Simulation summary

At the optB88-vdW//rev-vdW-DF2 level, Ta(CH3)3Cl2(ads) → Ta(CH3)3Cl(ads) + Cl(ads) on Al-terminated Al3Ta(110) (remark: this method puts whole depositions too far uphill; an adsorbed state has a lower form, perhaps behind a barrier) shows a ΔE_rxn (species adsorbed separately) of -1.64 eV.
At the r²SCAN+rVV10 level, the reaction Si-O + H2 → Si-H + H-O of one molecule with one Si-O bond in a-SiOCN (11 at.% H, Si40O40N18C10H14 supercell) (at one 1.66 Å bond picked for a low product, with the attacked Si bonded to 2 O, 1 N and 1 C, and the leaving O to 2 Si at an angle of 172° to the bond) (remark: this method missed its lab check on reaction energies; the glass is a bond-switching model) shows an energy of reaction from the separated gas molecule and glass, negative when energetically favored of 0.03 eV.
At the r²SCAN+rVV10 level, the reaction [C2H5S]* + HfCl4 → Cl* + [C2H5S]HfCl3 at a full inhibitor layer of ethanethiol (bound by EtSH + OH* → C2H5S* + H2O; 3.3 per nm²) on a-HfO2 (6.7 OH/nm²) (1.19 nm² of surface per supercell) (remark: not checked against measurements; in the adsorbed product the ligand only bridges to the surface; one patch of a glass that a learned potential made) shows an adsorbed-product state energy with respect to the isolated reactants of -1.25 eV.
According to rev-vdW-DF2, the reaction Ti(CH3)Cp2* → TiCp2* + CH3* on Al-terminated Al3Ti(110) (remark: this method puts whole depositions too far uphill; a bond is so stretched that an adsorbate may be little more than its pieces) has a ΔE_rxn (species adsorbed separately) of 0.22 eV.
At the rev-vdW-DF2 level, the elementary step CH3NH2* → CH2NH2* + H* on the Ru/Si-terminated (110) surface of RuSi in the CsCl structure type (remark: not checked against measurements) shows a ΔE_rxn (species adsorbed separately) of 0.53 eV.
At the ωB97M-V//r²SCAN+rVV10 with a CCSD(T) cluster correction level, the reaction O-H* + SiH3(NiPr2) → O-SiH3* + HNiPr2 (first ligand exchange) on Ge(100)-(2×1) with each dimer carrying OH on one atom and H on the other, OH always on the same side of the row (slab model with a 1.28 nm² lateral cell) (remark: not checked against measurements; the by-product is still bonded) shows an energy of the adsorbed products relative to the separated reactants, before desorption of -0.59 eV.
At the RPBE//rev-vdW-DF2 level, the reaction Al(CH2CHCH2)(N(CH3)2)* → Al(CH2CHCH2)* + N(CH3)2* on Al/Co-terminated CoAl(110) (remark: this method puts whole depositions too far uphill) shows a ΔE_rxn (species adsorbed separately) of 0.41 eV.
According to rev-vdW-DF2, CH3C(CH)O(ads) → CH3C(C)O(ads) + H(ads) on Si-terminated RhSi(011) (MnP type, axes b < a < c) (remark: not checked against measurements) has a ΔE_rxn (species adsorbed separately) of 0.83 eV.
At the r²SCAN+rVV10//rev-vdW-DF2 level, the reaction Ir(EtCp)(chd)* + O* → Ir(chd)* + cyclo[C(CH2CH3)(O)CHCHCHCH]* on Ir(111) (chd: 1,3-cyclohexadiene) (remark: this method puts whole depositions too far uphill) shows a ΔE_rxn (species adsorbed separately) of -2.60 eV.
According to optB88-vdW//r²SCAN+rVV10, the reaction N-H* + HfCl4 → N-HfCl3* + HCl at a full inhibitor layer of trichloro(propyl)silane (bound by Si(nPr)Cl3 + H* → SiC3H7Cl2* + HCl; 2.6 per nm²) on NH2/NH-terminated amorphous Si3N4 (4.3 NH2/nm², 4.3 NH/nm²) (1.16 nm² of surface per supercell) (remark: not checked against measurements; its edge-sharing tetrahedra may be unusually reactive; one patch of a glass that a learned potential made; the slab has a lower form) has an adsorbed-product state energy with respect to the isolated reactants of 0.43 eV and a net reaction energy with reactants and products at infinite separation of 0.71 eV.
At the rev-vdW-DF2//r²SCAN+rVV10 level, the reaction [C4H9S]* + Hf(NMe2)4 → NMe2* + [C4H9S]Hf(NMe2)3 (Hf(NMe2)4 = tetrakis(dimethylamido)hafnium) at a full inhibitor layer of butanethiol (bound by BuSH + OH* → C4H9S* + H2O; 5.2 per nm²), less one molecule per cell, on a-InGaZnO4 (6.9 OH/nm²) (1.16 nm² of surface per supercell) (remark: not checked against measurements; one patch of a glass that a learned potential made; the slab has a lower form) shows an adsorbed-product state energy with respect to the isolated reactants of 0.29 eV and a net reaction energy with reactants and products at infinite separation of 0.92 eV.
According to optB88-vdW//rev-vdW-DF2, the dissociation of adsorbed CHCCH into adsorbed CHC and CH on the Al-terminated RuAl(100) surface (remark: not checked against measurements) has a ΔE_rxn (species adsorbed separately) of 1.10 eV.
At the rev-vdW-DF2 level, the reaction NiO(dmap)* → NiO* + dmap* on Ni(111) (dmap: 1-dimethylamino-2-propoxide) (remark: this method puts whole depositions too far uphill) shows a ΔE_rxn (species adsorbed separately) of 0.64 eV.
At the RPBE//r²SCAN+rVV10 level, the reaction Mo(MeCp)(CO)2(NO) → Mo(MeCp)(CO)(NO)* + CO (Mo(MeCp)(CO)2(NO) = dicarbonyl(methylcyclopentadienyl)(nitrosyl)molybdenum) on TiN(111), with a full layer of O in the places of the next N, and H on one O in three (0.93 nm² cell) (remark: not checked against measurements) shows an adsorbed-product state energy with respect to the isolated reactants of 2.02 eV, a net reaction energy with reactants and products at infinite separation of 1.85 eV, a ΔE_rxn (separated reactants → separated products, surface annealed) of 1.89 eV and a desorption energy E_des of the gas-phase product of -0.17 eV.
According to ωB97M-V//r²SCAN+rVV10, the reaction Ru(C6H6)(chd) → Ru(C6H6)* + chd (with further changes of bonds; Ru(C6H6)(chd) = (benzene)(1,3-cyclohexadiene)ruthenium) on a-SiO2 (4.1 OH/nm²) (1.45 nm² of surface per supercell) (remark: not checked against measurements; one patch of a glass that a learned potential made; the slab has a lower form) has a ΔE_rxn (separated reactants → separated products, surface annealed) of 0.85 eV.
According to rev-vdW-DF2, the reaction CH2C(CH)CH2* → CH2C(C)CH2* + H* on Ru(10-15) (remark: not checked against measurements) has a ΔE_rxn (species adsorbed separately) of -0.76 eV.
According to r²SCAN+rVV10, the reaction Si-N + NH3 → Si-NH2 + H-N of one molecule with one Si-N bond in a-SiCN:H with 39 at.% H (modeled as Si36N22C28H54) (local environment of one bond chosen for a low-lying saddle point: length 1.77 Å, target Si attached to 2 N and 2 C, departing N attached to 1 H and 2 Si at 116° and 118° relative to the bond) (remark: this method missed its lab check on reaction energies; the glass is a bond-switching model) has an energy of reaction from the separated gas molecule and glass, negative when energetically favored of -0.30 eV.
At the RPBE//rev-vdW-DF2 level, the reaction CH3O* → CH3* + O* on Mo/N-terminated β-Mo2N(001) (remark: not checked against measurements) shows a ΔE_rxn (species adsorbed separately) of -0.40 eV.
According to rev-vdW-DF2, the reaction cyclo[C(CHCH2)CHCHCHCH]* + O* → cyclo[C(CHCH)CHCHCHCH]* + OH* on Rh(111) (remark: not checked against measurements) has a ΔE_rxn (species adsorbed separately) of 0.29 eV.
At the r²SCAN+rVV10//rev-vdW-DF2 level, the elementary step NH3* + Cl* → NH2* + HCl* on Al/Rh-terminated RhAl(110) (remark: not checked against measurements) shows a ΔE_rxn (species adsorbed separately) of 1.60 eV.
According to rev-vdW-DF2, decomposition of adsorbed CHNH2 to adsorbed NH2 and adsorbed CH on the W(110) surface (remark: not checked against measurements) has a ΔE_rxn (species adsorbed separately) of -1.54 eV.
According to rev-vdW-DF2//r²SCAN+rVV10, the reaction SiH2Cl* → SiH2* + Cl* (decomposition of an adsorbed fragment; the group's Cl moves to a surface Si atom that is three or more bonds from its site, and its Si atom bonds to a surface Si atom that is two bonds from its site) at the two atoms of one dimer (Si-SiH2Cl and Ge-Cl) on otherwise clean Si(001)-2×1 (2.36 nm² cell) (remark: not checked against measurements; a state with two lone dangling bonds may have a lower, spin-polarized form) has a reaction energy of -0.34 eV.
According to r²SCAN on r²SCAN+rVV10 geometries, the reaction Si-CH3 + HCl → Si-Cl + CH4 of one molecule with one Si-CH3 bond in carbon-doped oxide (SiCOH) with one CH3 per Si (amorphous Si22C22O33H66 model) (at a typical Si–C linkage of 1.84 Å, target Si bonded to 3 O and 1 C, leaving C to 3 H and 1 Si, with Si–C–X angles of 110°, 111° and 112°) (remark: the same calculation in r2SCAN+rVV10 missed its lab check on reaction energies; the glass is a bond-switching model) has an overall reaction energy from the separated molecule and glass to the reacted glass and gaseous by-product (negative if exothermic) of -1.14 eV.
At the optB88-vdW//rev-vdW-DF2 level, the conversion of acac* and O* into CH3C(O)CHC(CH2)O* and OH* over Pt(111) (acac: acetylacetonate) (remark: not checked against measurements) shows a ΔE_rxn (species adsorbed separately) of -0.21 eV.
At the r²SCAN+rVV10//rev-vdW-DF2 level, the reaction MoCl5* + Si* → MoCl4* + SiCl* on Si-terminated Mo3Si(110) (remark: this method puts whole depositions too far uphill) shows a ΔE_rxn (species adsorbed separately) of -0.14 eV.
At the rev-vdW-DF2 level, the reaction CCCC* → CCC* + C* on Si-terminated NbSi2(10-12) (remark: not checked against measurements; the surface itself rearranges) shows a ΔE_rxn (species adsorbed separately) of 0.45 eV.
According to PBE0-D3(BJ) on r²SCAN+rVV10 geometries, the reaction B-N + H2 → B-H + H-N of one molecule with one B-N bond in amorphous sp²-bonded BN (lowest found in a search over such bonds) (remark: the same calculation in r2SCAN+rVV10 missed its lab check on reaction energies; the glass is a bond-switching model) has an energy of reaction from the separated gas molecule and glass, negative when energetically favored of -2.68 eV.
At the rev-vdW-DF2 level, HCHO_ads → HCO_ads + H_ads on silicon-terminated tetragonal MoSi2(112) (remark: not checked against measurements) shows a ΔE_rxn (species adsorbed separately) of 0.23 eV.
According to RPBE//rev-vdW-DF2, the splitting of adsorbed Ta(NH3)F5 into adsorbed Ta(NH2)F5 and one hydrogen adatom on the nitrogen-terminated (10-11) plane of epsilon-phase TaN (remark: this method puts whole depositions too far uphill; a bond is so stretched that an adsorbate may be little more than its pieces) has a ΔE_rxn (species adsorbed separately) of 0.02 eV.
According to optB88-vdW//rev-vdW-DF2, the reaction Mo(CH2CHCH2)Cp(CO)2* → MoCp(CO)2* + CH2CHCH2* on Mo(321) (remark: this method puts whole depositions too far uphill) has a ΔE_rxn (species adsorbed separately) of -1.26 eV.
At the rev-vdW-DF2 level, the surface reaction CH2CHO_ads → CHCHO_ads + H_ads on single-crystal Cu(111) (remark: not checked against measurements) shows a ΔE_rxn (species adsorbed separately) of 0.39 eV.
According to RPBE//rev-vdW-DF2, the reaction Al(CH3CH(CH2)CH3)2(CH3)* → Al(CH3CH(CH2)CH3)(CH3)* + CH3CH(CH2)CH3* on Al-terminated γ-TiAl(110) (remark: this method puts whole depositions too far uphill) has a ΔE_rxn (species adsorbed separately) of -0.50 eV.